Simulation summary

Compound & Symmetry & Functional & Remark & Result \\
\hline
Co8MnAl3Ga4 & Pm-3m & GGA-PBEsol & - & energy relative to the composition-weighted average of Co2MnGa and Co2AlGa in their Fm-3m forms 8.699 meV per atom; ν_VRH 0.300; longitudinal wave velocity of the polycrystalline aggregate 6.311 km s⁻¹; vt (polycrystal) 3.370 km s⁻¹; θD from the mean sound velocity 499.2 K \\
Co8Mn3AlGa4 & Pm-3m & HSE & doubtful: it includes the strain energy of another functional's geometry & energy relative to the composition-weighted average of Co2MnGa and Co2AlGa in their Fm-3m forms -14.64 meV per atom \\